Simulation summary

- SiO₂(101) (α-cristobalite, 4.9 single silanols/nm²), band of the S-H stretch of SH bonded to Hf (one mode per cell) at the reacting site after the step O-HfBr3* + H2S → O-HfBr2(SH)* + HBr (earlier: HfBr4 binds at O-H and loses Br as HBr), slab model with a cell area of 1.6 nm²: r2SCAN+rVV10 (remark: not checked against measurements; the product may have lower forms) IR band intensity per simulation cell (electric field along the surface normal) 0.0 km/mol